DFT results

At the HSEsol level, a two-dimensional (2D) nanosheet of Sc4SeTe5 (Cm) (thickness 1 layer) shows an E_vac − E_VBM of 5.78 eV.

At the PBE+D3(BJ) level, a V_Se^0 center in TiSnS3Se (P3m1) (24-atom host supercell, chemical potentials taken from the elemental phases) shows a ΔEf of 1.21 eV.

At the PBEsol level, SrPbF4 (R-3m) shows a minimum optical phonon frequency ω_min at the Γ point (imaginary modes negative) of 67.46 cm-1, a mean electronic dielectric constant ε∞ of 2.835, a long-wavelength refractive index n∞ averaged over polarisation directions of 1.684 and an extraordinary minus ordinary refractive index of -0.015.

According to MACE-MPA-0 (machine-learned potential), Cd2Bi2S4IBr (Cm) has a formation energy from the elements of -0.57 eV atom⁻¹.